the reactant complex of the gas-phase protolysis ReCl5 + CH3OH → Re(CH3O)Cl4 + HCl, triplet / ωB97M-V//ωB97X-D3(BJ) (ωB97X-V for some structures) (remark: not checked against measurements; strong spin-orbit coupling is left out) / enthalpy at 298 K relative to the separated reactants -73.9 kJ/mol
initial complex formed between Ru(CH3O)F4 and CH3OH in the gas phase before protolytic cleavage to Ru(CH3O)2F3 and HF, on the quartet potential energy surface / r²SCAN-D4//ωB97X-D3(BJ) (remark: not checked against measurements) / enthalpy at 298 K relative to the separated reactants -132.1 kJ/mol
intermediate of the gas-phase ligand exchange Cu(dmap)2 + SiH2I2 → Cu(dmap)I + SiH2IOCH(CH2N(CH3)2)(CH3), doublet, with both the old and the new bonds; dmap: 1-dimethylamino-2-propoxide / ωB97M-V//ωB97X-D3(BJ) (remark: not checked against measurements) / enthalpy at 298 K relative to the separated reactants -74.8 kJ/mol
the product complex of the gas-phase protolysis RhF6 + (CH3)3CNH2 → Rh((CH3)3CNH)F5 + HF, quartet / PW6B95-D3(BJ)//ωB97X-D3(BJ) (remark: not checked against measurements) / enthalpy at 298 K relative to the separated reactants -258.7 kJ/mol